Simulation summary

rhombohedral gallium oxide (0001)/cubic gallium antimonide (111)A heterostructure by r2SCAN+rVV10 with HSE06 band edges => VBM of Ga2O3 relative to GaSb -4.16 eV, CBM of Ga2O3 relative to GaSb -0.14 eV
I-42d MgGeAs2(110) on F-43m GaAs(110) by HSE06 (remark: not checked against measurements) => VBM of MgGeAs2 relative to GaAs -0.30 eV, CBM of MgGeAs2 relative to GaAs -0.11 eV
Pmc21 ScAlN2(110) [wurtzite (10-10)] on F-43m GaP(110) by r2SCAN+rVV10 with HSE06 band edges => VBM of ScAlN2 relative to GaP -1.64 eV, CBM of ScAlN2 relative to GaP 0.36 eV
tetragonal copper gallium diselenide (110)/tetragonal Si3Ge (112) [diamond structure (110)] heterostructure by r2SCAN+rVV10 with HSE06 band edges (remark: not checked against measurements) => VBM of CuGaSe2 relative to Si3Ge -0.57 eV, CBM of CuGaSe2 relative to Si3Ge -0.03 eV